Crystal & Space group & System & Functional & Interatomic distance of the most elongated Ga-Sb neighbor pair at 0% applied shear strain [Å] & Interatomic distance of the most elongated Ga-Sb neighbor pair at 1.4% applied shear strain [Å] & Interatomic distance of the most elongated Ga-Sb neighbor pair at 3.5% applied shear strain [Å] & Interatomic distance of the most elongated Ga-Sb neighbor pair at 7% applied shear strain [Å] & Interatomic distance of the most elongated Ga-Sb neighbor pair at 10.5% applied shear strain [Å] & Interatomic distance of the most elongated Ga-Sb neighbor pair at 14% applied shear strain [Å] \\
\hline
GaSb & F-43m & in shear on (001) along [100], other stresses relaxed & r2SCAN & 2.657 & 2.662 & 2.672 & 2.688 & 2.707 & 2.726 \\